Relaxed structures from a DFT study of Nb on In's site in InP (F-43m)

They can include metastable forms and reference structures, such as a clean host or a free molecule. Learned potentials proposed many of the starting structures, and made any amorphous part.

A periodic cell (In107NbP108, net moment 2 μB), relaxed in HSE06:
216
Lattice="0 0 17.7201 0 17.7203 0 -17.7203 0 0" pbc="T T T"
In -11.815 0 0
In -5.906 0 0
In -14.775 2.945 0
In -2.944 2.945 -0.001
In -8.86 2.953 0
In -11.817 5.903 -0.001
In -5.903 5.903 0.001
In 0 5.906 0
In -14.767 8.86 -0.001
In -8.86 8.86 0
In -2.953 8.86 0
In -11.817 11.817 0.001
In -5.903 11.817 -0.001
In 0 11.815 0
In -14.774 14.774 -0.001
In -8.86 14.767 0
In -2.945 14.775 0.001
Nb -17.718 17.718 0.004
P -16.285 1.435 1.435
P -1.435 16.285 1.435
P -10.336 1.476 1.476
P -4.43 1.477 1.477
P -13.296 4.425 1.475
P -7.383 4.429 1.477
P -1.477 4.43 1.477
P -16.244 7.384 1.476
P -10.339 7.382 1.476
P -4.429 7.383 1.477
P -13.291 10.337 1.476
P -7.382 10.339 1.476
P -1.476 10.337 1.476
P -16.244 13.291 1.477
P -10.337 13.291 1.476
P -4.424 13.296 1.476
P -13.291 16.244 1.476
P -7.384 16.244 1.476
In -14.774 0.001 2.946
In -2.945 0 2.946
In 0.001 2.945 2.945
In -0.001 14.774 2.946
In -8.86 0 2.953
In -11.814 2.952 2.952
In -5.906 2.953 2.953
In -14.768 5.906 2.952
In -8.86 5.906 2.953
In -2.953 5.906 2.953
In -11.814 8.86 2.952
In -5.906 8.86 2.953
In 0 8.86 2.953
In -14.768 11.815 2.953
In -8.86 11.814 2.953
In -2.952 11.814 2.952
In -11.815 14.768 2.953
In -5.906 14.768 2.952
P -13.295 1.476 4.425
P -7.383 1.477 4.429
P -1.476 1.477 4.43
P -16.245 4.425 4.424
P -10.338 4.429 4.429
P -4.43 4.43 4.43
P -13.291 7.382 4.429
P -7.384 7.384 4.429
P -1.477 7.383 4.429
P -16.243 10.337 4.429
P -10.337 10.337 4.429
P -4.429 10.338 4.429
P -13.291 13.29 4.43
P -7.383 13.291 4.429
P -1.476 13.295 4.425
P -16.244 16.244 4.43
P -10.337 16.243 4.429
P -4.425 16.245 4.424
In -11.816 -0.001 5.904
In -5.903 0.001 5.903
In 0 0 5.906
In -14.768 2.952 5.906
In -8.86 2.953 5.906
In -2.953 2.953 5.906
In -11.814 5.906 5.906
In -5.907 5.906 5.906
In -0.001 5.903 5.903
In -14.767 8.86 5.906
In -8.86 8.86 5.906
In -2.953 8.86 5.906
In -11.814 11.814 5.906
In -5.906 11.814 5.906
In 0.001 11.816 5.904
In -14.768 14.767 5.906
In -8.86 14.767 5.906
In -2.952 14.768 5.906
P -16.244 1.476 7.383
P -10.338 1.476 7.382
P -4.43 1.477 7.383
P -13.291 4.429 7.382
P -7.384 4.429 7.383
P -1.477 4.43 7.383
P -16.245 7.382 7.382
P -10.337 7.383 7.383
P -4.43 7.383 7.383
P -13.291 10.337 7.383
P -7.383 10.337 7.383
P -1.476 10.338 7.382
P -16.243 13.291 7.383
P -10.337 13.291 7.383
P -4.429 13.291 7.382
P -13.291 16.243 7.383
P -7.382 16.245 7.382
P -1.476 16.244 7.383
In -14.767 0 8.86
In -8.86 0 8.86
In -2.953 0 8.86
In -11.814 2.953 8.86
In -5.906 2.953 8.86
In 0 2.953 8.86
In -14.767 5.906 8.86
In -8.86 5.906 8.86
In -2.953 5.906 8.86
In -11.814 8.86 8.86
In -5.907 8.86 8.86
In 0 8.86 8.86
In -14.767 11.814 8.86
In -8.86 11.814 8.86
In -2.953 11.814 8.86
In -11.814 14.768 8.86
In -5.906 14.768 8.86
In 0 14.767 8.86
P -13.291 1.477 10.337
P -7.381 1.476 10.338
P -1.476 1.476 10.337
P -16.244 4.429 10.337
P -10.337 4.429 10.337
P -4.429 4.429 10.338
P -13.291 7.384 10.337
P -7.383 7.383 10.337
P -1.476 7.381 10.338
P -16.245 10.339 10.338
P -10.337 10.337 10.337
P -4.43 10.336 10.337
P -13.291 13.291 10.338
P -7.384 13.291 10.337
P -1.477 13.291 10.337
P -16.244 16.244 10.336
P -10.339 16.245 10.338
P -4.429 16.244 10.337
In -11.817 0.001 11.817
In -5.903 -0.001 11.817
In 0 0 11.815
In -14.768 2.953 11.815
In -8.86 2.953 11.814
In -2.952 2.952 11.815
In -11.814 5.906 11.814
In -5.906 5.906 11.814
In 0.001 5.903 11.817
In -14.768 8.86 11.814
In -8.86 8.86 11.814
In -2.953 8.86 11.814
In -11.814 11.814 11.814
In -5.906 11.814 11.814
In -0.001 11.817 11.817
In -14.768 14.768 11.814
In -8.86 14.768 11.814
In -2.953 14.768 11.815
P -16.244 1.477 13.29
P -10.337 1.477 13.291
P -4.424 1.475 13.297
P -13.29 4.43 13.29
P -7.382 4.429 13.291
P -1.475 4.424 13.297
P -16.244 7.383 13.291
P -10.336 7.384 13.291
P -4.429 7.382 13.291
P -13.291 10.338 13.291
P -7.383 10.337 13.291
P -1.477 10.337 13.291
P -16.245 13.296 13.295
P -10.338 13.291 13.291
P -4.43 13.291 13.29
P -13.296 16.245 13.296
P -7.383 16.244 13.291
P -1.477 16.244 13.29
In -14.775 0 14.775
In -8.86 0 14.767
In -2.944 0.001 14.776
In -0.001 2.944 14.776
In -11.815 2.953 14.767
In -5.905 2.952 14.768
In -14.768 5.906 14.767
In -8.86 5.906 14.767
In -2.952 5.905 14.768
In -11.814 8.86 14.767
In -5.906 8.86 14.767
In 0 8.86 14.767
In -14.769 11.815 14.768
In -8.86 11.814 14.767
In -2.953 11.815 14.767
In -11.815 14.769 14.768
In -5.905 14.768 14.767
In 0 14.775 14.775
P -13.29 1.476 16.243
P -7.383 1.476 16.244
P -16.244 4.43 16.243
P -10.337 4.429 16.243
P -4.424 4.424 16.245
P -13.291 7.383 16.243
P -7.381 7.381 16.245
P -1.476 7.384 16.244
P -16.244 10.337 16.243
P -10.338 10.338 16.244
P -4.429 10.337 16.243
P -13.296 13.296 16.244
P -7.383 13.291 16.243
P -1.476 13.291 16.244
P -10.337 16.244 16.244
P -4.43 16.244 16.244
P -1.432 1.432 16.288
P -16.286 16.286 16.285

A periodic cell (In107NbP108, charge +1, net moment 1 μB), relaxed in HSE06:
216
Lattice="0 0 17.7201 0 17.7203 0 -17.7203 0 0" pbc="T T T"
In -11.813 0 0
In -5.908 0 0
In 0.001 0 0
In -14.766 2.952 -0.001
In -8.861 2.952 0.001
In -2.954 2.956 0
In -11.813 5.907 0
In -5.907 5.906 0.001
In 0 5.906 -0.001
In -14.766 8.86 0
In -8.861 8.86 0
In -2.953 8.86 0
In -11.813 11.814 0
In -5.907 11.814 0
In 0.001 11.814 0.001
In -14.766 14.768 0.001
In -8.861 14.768 -0.001
In -2.953 14.764 0
P -16.244 1.474 1.478
P -10.331 1.473 1.482
P -4.43 1.478 1.474
P -13.29 4.428 1.476
P -7.382 4.426 1.479
P -1.477 4.429 1.478
P -16.244 7.383 1.476
P -10.336 7.382 1.477
P -4.428 7.379 1.479
P -13.291 10.338 1.477
P -7.383 10.337 1.476
P -1.478 10.341 1.479
P -16.245 13.294 1.479
P -10.337 13.292 1.476
P -4.429 13.292 1.478
P -13.296 16.246 1.482
P -7.383 16.246 1.477
P -1.476 16.243 1.474
In -2.953 0 2.941
In -17.715 2.957 2.948
In -5.913 14.764 2.949
In -14.776 0 2.963
In -8.85 -0.001 2.963
In -11.813 2.952 2.952
In -5.902 2.953 2.953
In -14.764 5.908 2.951
In -8.861 5.905 2.953
In -2.95 5.904 2.957
In -11.813 8.86 2.952
In -5.908 8.858 2.951
In 0.001 8.861 2.951
In -14.766 11.815 2.953
In -8.862 11.812 2.951
In -2.956 11.816 2.957
In -11.814 14.768 2.953
In -0.005 14.767 2.953
P -13.291 1.474 4.43
P -1.48 1.474 4.424
P -16.243 4.43 4.429
P -10.334 4.426 4.432
P -4.429 4.422 4.442
P -13.289 7.383 4.43
P -7.383 7.381 4.43
P -1.477 7.385 4.429
P -16.244 10.339 4.43
P -10.338 10.337 4.43
P -4.43 10.335 4.429
P -13.293 13.294 4.432
P -7.384 13.29 4.429
P -1.478 13.297 4.441
P -10.336 16.246 4.431
P -4.427 16.247 4.425
P -7.362 1.478 4.451
P -16.264 16.242 4.45
In -11.814 0 5.906
In -0.004 0.026 5.911
In -14.762 2.957 5.901
In -8.86 2.954 5.911
In -2.93 2.96 5.903
In -17.713 5.915 5.899
In -11.813 5.906 5.906
In -5.905 5.911 5.908
In -14.764 8.862 5.906
In -8.863 8.858 5.906
In -2.953 8.86 5.905
In -11.814 11.814 5.906
In -5.914 11.806 5.9
In -0.002 11.809 5.908
In -14.767 14.767 5.912
In -8.865 14.764 5.901
In -2.976 14.759 5.902
In -5.901 17.696 5.912
P -16.238 1.474 7.387
P -10.339 1.478 7.383
P -13.292 4.429 7.384
P -7.372 4.422 7.384
P -1.476 4.442 7.382
P -16.242 7.385 7.383
P -10.335 7.379 7.385
P -4.431 7.387 7.383
P -13.292 10.34 7.385
P -7.385 10.335 7.383
P -1.476 10.334 7.383
P -16.254 13.296 7.384
P -10.335 13.292 7.384
P -4.431 13.279 7.383
P -13.288 16.242 7.383
P -7.389 16.247 7.387
P -4.351 1.432 7.463
P -1.549 16.284 7.456
In -17.715 2.962 8.836
In -5.912 14.759 8.837
In -14.754 0 8.86
In -8.873 0 8.86
In -11.814 2.956 8.86
In -5.91 2.96 8.883
In -14.77 5.905 8.857
In -8.856 5.904 8.863
In -2.953 5.919 8.86
In -17.718 8.86 8.86
In -11.813 8.86 8.86
In -5.909 8.86 8.86
In -14.77 11.815 8.863
In -8.857 11.816 8.857
In -2.953 11.802 8.86
In -17.715 14.758 8.882
In -11.813 14.764 8.86
Nb -2.95 17.716 8.864
P -1.551 1.439 10.262
P -13.288 1.478 10.337
P -7.389 1.474 10.333
P -16.254 4.423 10.336
P -10.336 4.429 10.336
P -4.431 4.442 10.337
P -13.292 7.38 10.336
P -7.385 7.385 10.337
P -1.476 7.387 10.337
P -16.242 10.335 10.337
P -10.335 10.341 10.336
P -4.43 10.334 10.337
P -13.291 13.291 10.336
P -7.373 13.297 10.336
P -1.476 13.279 10.338
P -16.238 16.246 10.334
P -10.339 16.243 10.337
P -4.358 16.284 10.264
In -11.814 0 11.815
In -5.903 0.026 11.809
In -14.767 2.953 11.808
In -8.865 2.957 11.819
In -2.977 2.962 11.818
In -11.814 5.906 11.814
In -5.914 5.915 11.82
In -0.001 5.912 11.812
In -14.765 8.859 11.815
In -8.862 8.861 11.815
In -2.953 8.86 11.816
In -17.713 11.806 11.82
In -11.813 11.814 11.814
In -5.905 11.809 11.812
In -14.762 14.763 11.819
In -8.86 14.767 11.809
In -2.932 14.758 11.818
In -0.005 17.696 11.808
P -16.264 1.478 13.269
P -10.336 1.474 13.29
P -4.427 1.474 13.296
P -13.293 4.426 13.288
P -7.384 4.43 13.291
P -1.478 4.423 13.279
P -16.244 7.382 13.29
P -10.338 7.383 13.29
P -4.43 7.385 13.291
P -13.289 10.337 13.29
P -7.383 10.339 13.29
P -1.476 10.335 13.291
P -16.242 13.29 13.291
P -10.334 13.294 13.288
P -4.429 13.297 13.28
P -13.291 16.245 13.289
P -7.363 16.242 13.27
P -1.48 16.246 13.295
In -14.777 -0.001 14.757
In -8.851 0 14.757
In -2.953 0 14.779
In -11.814 2.952 14.768
In -5.913 2.957 14.771
In -0.005 2.953 14.767
In -14.766 5.905 14.767
In -8.863 5.908 14.769
In -2.956 5.905 14.763
In -11.814 8.86 14.768
In -5.908 8.862 14.769
In 0.001 8.859 14.769
In -14.764 11.812 14.769
In -8.861 11.815 14.767
In -2.95 11.815 14.764
In -17.715 14.763 14.771
In -11.813 14.768 14.767
In -5.902 14.767 14.767
P -13.296 1.473 16.238
P -7.383 1.474 16.242
P -1.476 1.477 16.246
P -16.245 4.426 16.241
P -10.337 4.428 16.244
P -4.43 4.429 16.242
P -13.291 7.382 16.243
P -7.383 7.383 16.244
P -1.478 7.38 16.241
P -16.244 10.337 16.244
P -10.336 10.338 16.243
P -4.428 10.34 16.242
P -13.29 13.292 16.244
P -7.381 13.294 16.241
P -1.477 13.292 16.242
P -16.244 16.245 16.243
P -10.331 16.246 16.238
P -4.43 16.242 16.246

A periodic cell (In107NbP108, charge +2), relaxed in HSE06:
216
Lattice="0 0 17.7201 0 17.7203 0 -17.7203 0 0" pbc="T T T"
In -11.788 -0.001 0.001
In -5.933 0 0
In -8.861 2.957 0
In -2.971 2.971 0.047
In -5.902 5.902 0.004
In 0 5.933 0
In -14.763 8.86 0
In -8.86 8.86 0
In -2.957 8.861 0
In -11.818 11.818 0.004
In 0.001 11.788 0.001
In -14.75 14.75 0.045
In -8.86 14.763 0
Nb -17.715 17.715 0.005
P -16.329 1.395 1.391
P -1.395 16.329 1.391
P -10.332 1.478 1.478
P -4.445 1.473 1.473
P -13.307 4.414 1.48
P -7.384 4.43 1.475
P -1.473 4.445 1.473
P -16.242 7.389 1.478
P -10.342 7.378 1.475
P -4.43 7.384 1.475
P -13.29 10.337 1.475
P -7.378 10.342 1.475
P -1.478 10.331 1.478
P -16.247 13.276 1.473
P -10.337 13.29 1.475
P -4.414 13.307 1.48
P -13.276 16.247 1.473
P -7.389 16.242 1.478
In -8.86 0 2.957
In -2.972 0.047 2.971
In -11.808 2.951 2.951
In -5.92 2.965 2.964
In -0.047 2.972 2.971
In -14.769 5.913 2.951
In -8.862 5.909 2.954
In -2.965 5.92 2.964
In -11.812 8.859 2.955
In -5.909 8.862 2.954
In 0 8.86 2.958
In -14.756 11.801 2.965
In -8.859 11.812 2.955
In -2.951 11.808 2.951
In -17.675 14.75 2.97
In -11.801 14.756 2.965
In -5.913 14.769 2.951
In -14.75 17.675 2.971
P -13.307 1.48 4.413
P -7.383 1.475 4.43
P -1.473 1.473 4.445
P -16.241 4.414 4.413
P -10.34 4.428 4.428
P -4.431 4.431 4.431
P -13.292 7.381 4.428
P -7.384 7.384 4.429
P -1.475 7.383 4.43
P -16.245 10.337 4.43
P -10.336 10.336 4.429
P -4.428 10.34 4.428
P -13.289 13.289 4.432
P -7.381 13.292 4.428
P -1.48 13.307 4.413
P -16.247 16.247 4.445
P -10.337 16.245 4.43
P -4.414 16.241 4.414
In -5.902 0.003 5.902
In 0.001 -0.001 5.932
In -14.769 2.951 5.912
In -8.862 2.954 5.909
In -2.965 2.965 5.919
In -11.813 5.907 5.907
In -5.911 5.911 5.911
In -0.003 5.902 5.902
In -14.766 8.859 5.909
In -8.86 8.86 5.908
In -2.954 8.862 5.909
In -17.717 11.819 5.902
In -11.809 11.809 5.911
In -5.907 11.813 5.907
In -14.756 14.756 5.919
In -8.859 14.766 5.909
In -2.951 14.769 5.912
In -11.818 17.717 5.902
P -16.242 1.478 7.389
P -10.342 1.474 7.378
P -4.43 1.475 7.383
P -13.293 4.428 7.38
P -7.384 4.429 7.384
P -1.475 4.431 7.383
P -16.245 7.378 7.378
P -10.338 7.383 7.383
P -4.429 7.384 7.384
P -13.291 10.336 7.384
P -7.383 10.338 7.383
P -1.474 10.342 7.378
P -16.245 13.29 7.383
P -10.336 13.291 7.384
P -4.428 13.292 7.38
P -13.29 16.245 7.383
P -7.378 16.245 7.378
P -1.478 16.242 7.389
In -14.763 0 8.86
In -8.86 0 8.86
In -2.957 0 8.859
In -11.812 2.954 8.858
In -5.909 2.955 8.861
In 0 2.957 8.859
In -14.766 5.909 8.859
In -8.86 5.908 8.86
In -2.954 5.909 8.861
In -11.812 8.86 8.86
In -5.908 8.86 8.86
In 0 8.86 8.86
In -14.766 11.812 8.861
In -8.86 11.812 8.86
In -2.954 11.812 8.858
In -11.812 14.766 8.861
In -5.909 14.766 8.859
In 0 14.763 8.86
P -13.29 1.475 10.337
P -7.378 1.474 10.342
P -1.479 1.479 10.331
P -16.245 4.43 10.336
P -10.336 4.429 10.336
P -4.428 4.428 10.339
P -13.291 7.384 10.336
P -7.383 7.383 10.337
P -1.474 7.378 10.342
P -16.245 10.342 10.342
P -10.338 10.338 10.337
P -4.429 10.336 10.336
P -13.292 13.292 10.339
P -7.384 13.291 10.336
P -1.475 13.29 10.337
P -16.242 16.242 10.331
P -10.342 16.245 10.342
P -4.43 16.245 10.336
In -11.818 0.003 11.818
In 0 0 11.787
In -14.756 2.965 11.8
In -8.859 2.955 11.811
In -2.951 2.951 11.808
In -17.717 5.902 11.818
In -11.81 5.911 11.809
In -5.908 5.908 11.813
In -14.766 8.862 11.811
In -8.86 8.86 11.812
In -2.954 8.859 11.811
In -11.813 11.813 11.813
In -5.911 11.81 11.809
In -0.003 11.818 11.818
In -14.769 14.769 11.808
In -8.862 14.766 11.811
In -2.965 14.756 11.8
In -5.902 17.717 11.818
P -16.248 1.473 13.275
P -10.337 1.475 13.29
P -4.412 1.479 13.308
P -13.289 4.431 13.289
P -7.381 4.428 13.292
P -1.479 4.412 13.308
P -16.245 7.384 13.29
P -10.336 7.384 13.291
P -4.428 7.381 13.292
P -13.292 10.34 13.292
P -7.384 10.336 13.291
P -1.475 10.337 13.29
P -16.241 13.307 13.306
P -10.34 13.292 13.292
P -4.431 13.289 13.289
P -13.307 16.241 13.306
P -7.384 16.245 13.29
P -1.473 16.248 13.275
In -14.749 0.047 14.748
In -17.673 2.971 14.749
In -0.047 14.749 14.748
In -2.971 17.673 14.749
In -8.861 0 14.763
In -11.801 2.965 14.755
In -5.912 2.951 14.769
In -14.756 5.92 14.755
In -8.859 5.909 14.766
In -2.951 5.912 14.769
In -11.812 8.862 14.766
In -5.909 8.859 14.766
In 0 8.861 14.763
In -14.769 11.808 14.769
In -8.862 11.812 14.766
In -2.965 11.801 14.755
In -11.808 14.769 14.769
In -5.92 14.756 14.755
P -13.275 1.473 16.247
P -7.389 1.479 16.241
P -16.248 4.445 16.247
P -10.337 4.431 16.245
P -4.413 4.413 16.241
P -13.29 7.383 16.245
P -7.378 7.378 16.246
P -1.479 7.389 16.241
P -16.242 10.332 16.242
P -10.342 10.342 16.246
P -4.431 10.337 16.245
P -13.307 13.307 16.24
P -7.383 13.29 16.245
P -1.473 13.275 16.247
P -10.332 16.242 16.242
P -4.445 16.248 16.247
P -1.383 1.383 16.337
P -16.329 16.329 16.325
In -14.749 2.972 17.673
In -11.818 5.902 17.717
In -5.902 11.818 17.717
In -2.972 14.749 17.673

A periodic cell (In107NbP108, charge +2), relaxed in HSE06:
216
Lattice="0 0 17.7201 0 17.7203 0 -17.7203 0 0" pbc="T T T"
In -17.716 0 0
In -11.814 0 0
In -5.911 0 0
In -14.765 2.954 -0.002
In -8.863 2.954 0.001
In -2.954 2.957 0
In -11.814 5.908 0
In -5.908 5.909 0.001
In 0.001 5.909 -0.001
In -14.765 8.86 0
In -8.862 8.86 0
In -2.953 8.86 0
In -11.814 11.812 0
In -5.908 11.811 -0.002
In 0.001 11.811 0.001
In -14.765 14.765 0.001
In -8.862 14.766 -0.001
In -2.953 14.763 0
P -16.243 1.475 1.477
P -10.332 1.474 1.482
P -4.432 1.479 1.471
P -13.29 4.429 1.476
P -7.382 4.428 1.479
P -1.479 4.43 1.476
P -16.245 7.384 1.476
P -10.336 7.383 1.477
P -4.428 7.378 1.482
P -13.291 10.337 1.477
P -7.382 10.336 1.476
P -1.478 10.342 1.482
P -16.246 13.292 1.48
P -10.337 13.291 1.476
P -4.428 13.29 1.477
P -13.296 16.245 1.482
P -7.384 16.245 1.476
P -1.475 16.242 1.471
In -2.954 0 2.927
In -17.709 2.965 2.94
In -5.905 2.951 2.948
In -14.763 5.911 2.949
In -8.864 11.809 2.949
In -5.918 14.756 2.94
In -0.002 14.769 2.948
In -14.772 0.003 2.958
In -11.812 2.954 2.951
In -8.861 5.907 2.953
In -2.95 5.902 2.959
In -11.814 8.86 2.952
In -5.908 8.859 2.951
In 0.001 8.861 2.951
In -14.766 11.813 2.953
In -2.957 11.818 2.958
In -11.815 14.766 2.951
In -8.855 17.717 2.958
P -13.291 1.475 4.43
P -7.366 1.479 4.448
P -1.481 1.473 4.415
P -16.243 4.431 4.429
P -10.334 4.428 4.432
P -4.433 4.412 4.448
P -13.29 7.384 4.431
P -7.382 7.381 4.432
P -1.478 7.384 4.43
P -16.246 10.34 4.432
P -10.338 10.336 4.431
P -4.429 10.337 4.43
P -13.293 13.292 4.432
P -7.385 13.289 4.429
P -1.474 13.307 4.446
P -16.26 16.241 4.446
P -10.337 16.245 4.43
P -4.426 16.247 4.415
In -17.702 0.046 5.888
In -11.814 0 5.903
In -14.755 2.965 5.895
In -8.866 2.951 5.909
In -2.906 2.97 5.889
In -17.709 5.92 5.895
In -11.812 5.909 5.906
In -5.905 5.912 5.909
In -14.765 8.862 5.906
In -8.863 8.859 5.906
In -2.954 8.861 5.903
In -11.815 11.811 5.906
In -5.918 11.801 5.895
In -0.002 11.808 5.909
In -3 14.749 5.888
In -14.762 14.769 5.909
In -8.873 14.756 5.895
In -5.924 17.673 5.889
P -16.229 1.472 7.387
P -10.343 1.479 7.381
P -13.291 4.43 7.385
P -7.366 4.412 7.381
P -1.481 4.445 7.387
P -16.243 7.383 7.385
P -10.332 7.378 7.386
P -4.432 7.389 7.381
P -13.295 10.342 7.386
P -7.384 10.337 7.385
P -1.475 10.331 7.382
P -16.26 13.307 7.381
P -10.337 13.29 7.385
P -4.426 13.275 7.387
P -13.285 16.242 7.382
P -7.399 16.248 7.387
P -4.337 1.383 7.477
P -1.562 16.329 7.465
In -17.702 2.972 8.813
In -5.926 14.749 8.813
In -14.741 -0.001 8.861
In -8.887 0 8.86
In -11.814 2.957 8.86
In -5.924 2.971 8.907
In -14.772 5.902 8.857
In -8.855 5.902 8.864
In -2.954 5.933 8.86
In -17.716 8.86 8.86
In -11.814 8.86 8.86
In -5.911 8.86 8.86
In -14.772 11.818 8.864
In -8.856 11.818 8.857
In -2.953 11.788 8.861
In -17.703 14.75 8.905
In -11.814 14.763 8.86
Nb -2.948 17.715 8.865
P -1.562 1.395 10.251
P -13.285 1.478 10.339
P -7.399 1.473 10.333
P -16.26 4.414 10.34
P -10.337 4.43 10.335
P -4.426 4.445 10.333
P -13.296 7.378 10.335
P -7.384 7.384 10.335
P -1.475 7.389 10.338
P -16.243 10.337 10.336
P -10.332 10.342 10.335
P -4.432 10.331 10.338
P -13.29 13.29 10.336
P -7.367 13.307 10.34
P -1.48 13.276 10.333
P -16.229 16.247 10.333
P -10.342 16.242 10.338
P -4.348 16.329 10.251
In -11.814 0 11.818
In -5.926 0.047 11.832
In -14.762 2.951 11.811
In -8.873 2.965 11.824
In -3 2.972 11.832
In -11.815 5.909 11.815
In -5.918 5.92 11.824
In -0.002 5.912 11.811
In -14.765 8.859 11.815
In -8.862 8.861 11.815
In -2.953 8.86 11.818
In -17.709 11.801 11.825
In -11.812 11.811 11.815
In -5.904 11.808 11.811
In -2.908 14.75 11.831
In -14.755 14.755 11.825
In -8.866 14.769 11.811
In -17.703 17.675 11.831
P -16.26 1.479 13.273
P -10.337 1.475 13.29
P -4.426 1.473 13.305
P -13.293 4.428 13.288
P -7.385 4.431 13.291
P -1.474 4.414 13.274
P -16.246 7.381 13.288
P -10.337 7.384 13.289
P -4.429 7.383 13.29
P -13.29 10.336 13.289
P -7.381 10.34 13.288
P -1.478 10.337 13.29
P -16.242 13.288 13.292
P -10.334 13.292 13.288
P -4.433 13.307 13.273
P -13.29 16.245 13.29
P -7.367 16.241 13.274
P -1.48 16.247 13.305
In -8.856 0.003 14.762
In -2.953 -0.001 14.792
In -11.815 2.954 14.769
In -5.918 2.965 14.779
In -0.002 2.951 14.772
In -14.766 5.907 14.767
In -8.864 5.911 14.771
In -2.957 5.902 14.762
In -11.814 8.86 14.768
In -5.908 8.862 14.769
In 0.001 8.859 14.769
In -14.763 11.809 14.771
In -8.861 11.813 14.767
In -2.95 11.818 14.762
In -17.709 14.755 14.779
In -11.812 14.765 14.769
In -5.904 14.769 14.772
In -14.772 17.716 14.762
P -13.295 1.474 16.238
P -7.384 1.475 16.243
P -1.475 1.478 16.249
P -16.246 4.428 16.24
P -10.338 4.429 16.244
P -4.429 4.43 16.243
P -13.291 7.383 16.243
P -7.382 7.384 16.244
P -1.478 7.378 16.238
P -16.244 10.336 16.244
P -10.336 10.337 16.243
P -4.427 10.342 16.238
P -13.29 13.291 16.244
P -7.381 13.292 16.24
P -1.478 13.29 16.243
P -16.243 16.245 16.244
P -10.332 16.245 16.238
P -4.432 16.242 16.249
